First-principles data

When a pair made of the hydrogen interstitial and a zinc atom occupying a gallium lattice site in beta-gallia in C2/m (in its lowest form at each charge) is calculated with HSE06 (remark: not checked against measurements), the lowest eigenvalue of the elastic dipole tensor in charge state 0 (positive for lattice expansion) is 4.5 eV, the intermediate principal elastic dipole component, charge 0 (sign convention: positive = expansive) is 5.5 eV and the largest principal value of the elastic dipole tensor in charge state 0 (positive for lattice expansion) is 7.4 eV. When a Si atom (bonded to 3 H and Si, and to O and Hf of the surface) of intact adsorbed Si2H6 on clean m-HfO2(001) (coverage 0.95 per nm²) is calculated with r2SCAN on r2SCAN+rVV10 geometries (remark: the surface is metastable, as it has a lower form; at best metastable, as a reacted form is lower; a bond of the surface opens), the initial-state Bader charge of Si (no core hole) is 1.79 e, the Bader atomic charge q(Si) in the core-hole final state, hole charge counted is 1.15 e and the number of electrons gained by the adsorbate on core-hole formation from Bader analysis, which overestimates the charge transfer is 0.39. When Ru(CO)5_ad → Ru(CO)4_ad + CO_ad on Ru-precovered RuAl(100) (Al-term., 22.3 Ru_ad/nm²) (1.61 nm² cell) is calculated with rev-vdW-DF2 (remark: this method missed its lab check on clean surfaces' barriers; the program warned about an electronic state; an adsorbed state may be short-lived; it may split as it lands; the search may have missed a lower arrangement of the layer; no saddle was found on the path), the energy barrier of the proposed pathway from the adsorbed reactant is 0.12 eV. We ran r2SCAN on bulk GaN (P63mc) in which titanium occupies 6.25% of the gallium positions (impurity density 2.7×10²¹ cm⁻³) (periodic array of neutral dopants, at the undoped r2SCAN lattice, site symmetry m) (remark: not checked against measurements; another form is close in energy, and other methods may prefer it) and found that its ⟨dNN⟩ around Ti is 1.985 Å, its smallest interatomic separation between Ti and its nearest neighbors (NN) is 1.959 Å, its max. Ti NN distance is 2.018 Å, its distance of Ti from the ideal lattice position is 0.05 Å, its magnetic moment per dopant atom is 0.86 μB and its avg. NN bond length of the replaced host atom (undoped) is 1.948 Å. When the band of the W-C stretch of C bonded to O, two Ru and W (mixed with the W-C stretch of C bonded to O and W; one mode per cell) at the reacting site after the step W(CO)5* → W(CO)4* + CO* (earlier: W(CO)6 dissociates at its bond to CO) on bare Ru(0001) (1.0 nm² cell) is calculated with rev-vdW-DF2 (remark: the product may have lower forms), the average interatomic distance in the bonds that stretch is 2.060 Å. We ran PBE0-D3(BJ)//ωB97X-D3(BJ) on the gas-phase protolysis Hf(N(CH3)2)4 + CH3CH(CH3)OH → Hf(CH3CH(CH3)O)(N(CH3)2)3 + HN(CH3)2 (remark: the same calculation in ωB97M-V missed its lab check on activation energies) and found that its enthalpy of the singlet transition state relative to the separated reactants at 298 K is -48.9 kJ mol⁻¹. We ran ωB97X-D3(BJ) on the transition state of the gas-phase ligand exchange SnCl4 + GeH4 → SnHCl3 + GeH3Cl (singlet path) and found that its bond-breaking Sn···Cl distance is 2.47 Å, its Mayer bond order of the breaking Sn–Cl bond is 0.64, its bond-breaking Ge···H distance is 1.81 Å, its Mayer bond order of the breaking Ge–H bond is 0.40, its interatomic distance R(Sn-H) of the incipient bond is 1.83 Å and its forming-bond Sn-H Mayer BO is 0.52. When the reaction Hf-O + NH3 → Hf-NH2 + H-O of one molecule with one Hf-O bond in a-HfAl2O5 (mean over 3 typical bonds) is calculated with PBE0-D3(BJ) on r2SCAN+rVV10 geometries (remark: the same calculation in r2SCAN+rVV10 missed its lab check on reaction energies; a learned potential made the glass; the search is unsure in glasses with a metal; at some sites the attacked bond doesn't fully break), the ΔEr with respect to the isolated gas molecule and the empty glass host (exothermic if < 0) is 1.64 eV. When the rhodium interstitial in 4H-carborundum in P63mc (4H polytype, charge +3, atom: C with 4 Si at 1.92 to 2.00 Å and 1 Rh at 2.20 Å, 2.2 Å from the defect) is calculated with r2SCAN, the ground-state partial charge on carbon from Bader analysis is -2.38 e and the Δq_Bader(C) relative to the pristine bulk is 0.35 e. We ran r2SCAN on Zn migration by the vacancy mechanism in W2C in P-31m (on W's site, paired with a vacancy of W) and found that its q_Bader(Zn) at the transition state is 0.45 e, its μ(Zn) at the transition state is 0 μB, its V_rel (saddle point) is -4.8 Å^3, its d_min(Zn-C) at the TS is 2.15 Å and its d_min(Zn-W) at the TS is 2.63 Å. We ran r2SCAN on V_O near the interface of SiO2 on Si0.75Ge0.25(110), Si0.75Ge0.25 lattice-matched in plane to Si (0.1 Å into the Si0.75Ge0.25 from interface 1, total charge +1, reaction: Si-H-Si → Si-Si + H on a nearby anion) (remark: one path at one site in one model; the products have a lower arrangement; not checked against measurements) and found that its backward barrier is 1.48 eV and its energy of the final state relative to the initial state is 0.39 eV. When a pair made of the copper interstitial and a tin atom occupying a silicon lattice site in α-quartz silicon(IV) oxide in P3221 (charge 0, spin 1/2, about C1 symmetry, nucleus: O with 1 Si at 1.61 Å, 1 Cu at 2.05 Å and 1 Sn at 2.11 Å, 2.11 Å from the atom with the most spin) is calculated with r2SCAN on HSE06 geometries (remark: this charge is never the stable one; in a test radical the isotropic part was over 25% off the all-electron value), the ¹⁷O isotropic hyperfine coupling constant is -133 MHz and the anisotropic part b of the ¹⁷O hyperfine interaction (A∥ = a_iso + 2b) is -25.2 MHz. When a Ga atom (bonded to 4 O; 2.87 Å from the defect) at interstitial H (charge -1; as H on metal; nearest metals In at 1.9 Å, In at 2.2 Å, Ga at 2.9 Å, Zn at 2.9 Å and In at 3.1 Å) in amorphous In-Ga-Zn-O (In:Ga:Zn = 10:1:1) is calculated with r2SCAN (remark: such values missed their lab check; a learned potential made the glass; usually not the lowest form at this charge), the ⁷¹Ga NMR quadrupolar coupling parameter C_Q is -17.3 MHz and the EFG tensor asymmetry is 0.71. When AlEt3 adsorbed on bare bixbyite Y2O3(111) (coverage 0.52 per nm², intact) is calculated with r2SCAN+rVV10 (remark: not checked against measurements; counts from the monomer, though the vapour can be largely dimers), the energy of adsorption, negative when adsorption is favorable is -3.31 eV. When an O atom (of a hydroxyl; neighbours Ga at 1.88 Å (which has 4 O), Ga at 1.89 Å (5 O); H at 1.043 Å; 1.04 Å from the defect) at interstitial H (charge +1; as a hydroxyl; nearest metals Ga at 2.3 Å, Ga at 2.6 Å, Ga at 2.8 Å, Ga at 2.8 Å and Ga at 2.8 Å) in In-Ga-O in the amorphous phase (In:Ga at. ratio 1:5) is calculated with r2SCAN ΔSCF (remark: a learned potential made the glass; without the cell's charged background, about 0.2 eV higher per unit of positive charge), the ΔEB(O 1s) with respect to the pristine-film O average is 1.45 eV. We ran r2SCAN+rVV10 on the Mo(110)/double-layer graphene coincidence interface containing Co (one solute atom per 1.12 nm², matched at 16:22 surface cells, rotated by 6.2°, graphene strained by -0.1% and -2.6%) (remark: not checked against measurements; an idealized interface, with no sites tried inside the graphene) and found that its free-surface segregation energy from a substitutional site in bulk Mo (negative if bound) (solute on the graphene fracture surface) is 3.33 eV.